Simulation summary

We ran DD-PBE0 on HSE06 geometries on the vacancy-tungsten pair (V_O–W_Hf) in HfZrO4 [Pc] (polar orthorhombic phase, Hf and Zr in alternate (001) planes, charge 0, spin 1, on the O site with 2 Hf and 2 Zr at a mean 2.19 Å, about C1 symmetry, nucleus: Zr with 7 O at 2.04 to 2.29 Å, 3.46 Å from the atom with the most spin) (remark: hardly checked against measurements for such a metal; the isotropic part is numerically unsure by about 3 MHz; the isotropic part lacks core polarization) and found that its ⁹¹Zr Fermi contact term A_iso is -5.62 MHz.